Q: What does MS2 give for Pb substituting for Sn (11-fold site) in Sn (Cmce) (12.5% Pb)?
A: The density of states within about 0.4 eV of the Fermi energy is 0.547 states/eV per atom.

Q: What does GGA-PBE give for tetragonal Co<sub>3</sub>Pt<sub>2</sub>Ni<sub>3</sub> (P-4m2) (+0.8% biaxial strain in the (001) plane)?
A: The density of states within about 0.4 eV of the Fermi energy is 1.176 states/eV per atom, the spin polarization around the Fermi energy is -57.00 % and the largest single-site spin moment (m<sub>max</sub>) is 1.761 Bohr magnetons.

Task: estimate the r²SCAN result for orthorhombic Pt<sub>3</sub>ZnS<sub>5</sub>O (Amm2).
Answer: density of states within about 0.4 eV of the Fermi energy 0.205 states/eV per atom

Task: estimate the GGA-PBEsol result for tetragonal Mg<sub>2</sub>AsH (P4/mmm).
Answer: density of states within about 0.4 eV of the Fermi energy 0.070 states/eV per atom

Task: estimate the PBEsol+D3(BJ) result for rhombohedral CuZn (R-3m).
Answer: density of states within about 0.4 eV of the Fermi energy 0.271 states/eV per atom

Q: What does GGA-PBEsol give for a neutral niobium-on-tantalum antisite (NbTa) in orthorhombic ordered Ta<sub>0.5</sub>Nb<sub>0.5</sub>P (Imm2) (cell size N<sub>atoms</sub> = 32)?
A: The density of states within about 0.4 eV of the Fermi energy is 0.290 states/eV per atom.

Q: What does GGA-PBE give for trigonal Nb<sub>2</sub>CN (P3m1)?
A: The density of states within about 0.4 eV of the Fermi energy is 0.405 states/eV per atom.

Q: What does r²SCAN+D4 give for cubic BaMg<sub>2</sub>Tl (Fm-3m)?
A: The density of states within about 0.4 eV of the Fermi energy is 0.387 states/eV per atom.

Task: estimate the DFT-LDA result for tetragonal CdSn<sub>2</sub>CuO<sub>4</sub> (P4mm).
Answer: density of states within about 0.4 eV of the Fermi energy 0.229 states/eV per atom

Q: What does DFT-LDA give for a neutral missing silicon atom (VSi) (next to 1 Co and 3 Ni) in orthorhombic CoNiSi<sub>4</sub> (Imma) (cell size N<sub>atoms</sub> = 24)?
A: The density of states within about 0.4 eV of the Fermi energy is 0.332 states/eV per atom.

Q: What does vdW-DF give for a neutral missing sulfur atom (VS) (next to 3 Ta) in hexagonal TaWS<sub>4</sub> (P-6m2) (cell size N<sub>atoms</sub> = 24) (remark: doubtful)?
A: The density of states within about 0.4 eV of the Fermi energy is 0.244 states/eV per atom.

Q: What does TPSS give for As substituting for Ge in GeSi3 (R-3) (1 in 8)?
A: The density of states within about 0.4 eV of the Fermi energy is 0.179 states/eV per atom.

Task: estimate the GGA-PBE result for tetragonal BiSc<sub>2</sub>InN<sub>4</sub> (P4/mmm).
Answer: density of states within about 0.4 eV of the Fermi energy 0.141 states/eV per atom

Q: What does GGA-PBEsol give for a neutral missing tantalum atom (VTa) in cubic TaCoSb (F-43m) (cell size N<sub>atoms</sub> = 24) (remark: doubtful)?
A: The density of states within about 0.4 eV of the Fermi energy is 0.552 states/eV per atom.

Q: What does GGA-PBE give for Sn substituting for Ga (next to 1 As and 3 Sb) in CuPt-ordered Ga2AsSb (R3m) (1 in 14)?
A: The density of states within about 0.4 eV of the Fermi energy is 0.119 states/eV per atom.

Q: What does r²SCAN give for ZrTiSi4 (Pmmn)?
A: The density of states within about 0.4 eV of the Fermi energy is 0.233 states/eV per atom.

Q: What does GGA-PBE give for a neutral Si-on-C antisite in Si4GeC3 (P-43m) (32-atom cell) (remark: doubtful)?
A: The density of states within about 0.4 eV of the Fermi energy is 0.114 states/eV per atom.

Task: estimate the GGA-PBEsol result for copper at the platinum position (CuPt) in orthorhombic MnFePtNi<sub>5</sub> (Immm) (1 out of 4).
Answer: density of states within about 0.4 eV of the Fermi energy 0.848 states/eV per atom, spin polarization around the Fermi energy -24.67 %, net spin magnetization integrated over the cell 37.74 Bohr magnetons and largest single-site spin moment (m<sub>max</sub>) 3.152 Bohr magnetons

Task: estimate the WC result for AgAl3 (P4/mmm) (under -1% of biaxial strain in the (001) plane).
Answer: density of states within about 0.4 eV of the Fermi energy 0.344 states/eV per atom

Task: estimate the GGA-PBEsol result for monoclinic ordered In<sub>0.5</sub>Ga<sub>1.5</sub>P<sub>0.5</sub>Sb<sub>0.5</sub>Bi (Cm).
Answer: density of states within about 0.4 eV of the Fermi energy 0.124 states/eV per atom

Task: estimate the PBE+D3(BJ) result for Zr substituting for V (5-fold site) in BiVC2 (P3m1) (12.5% Zr).
Answer: density of states within about 0.4 eV of the Fermi energy 0.458 states/eV per atom

Task: estimate the LAK result for oxygen at the nitrogen position (ON) in hexagonal TaWN<sub>2</sub> (P-6m2) (doped with 5.56% oxygen).
Answer: density of states within about 0.4 eV of the Fermi energy 0.366 states/eV per atom

Q: What does r²SCAN give for NiCu (P-6m2)?
A: The density of states within about 0.4 eV of the Fermi energy is 0.990 states/eV per atom and the spin polarization around the Fermi energy is -38.33 %.

Q: What does rev-vdW-DF2 give for a neutral missing tungsten atom (VW) in trigonal TaWS<sub>3</sub>Te (P3m1) (cell size N<sub>atoms</sub> = 24) (remark: doubtful)?
A: The density of states within about 0.4 eV of the Fermi energy is 0.558 states/eV per atom.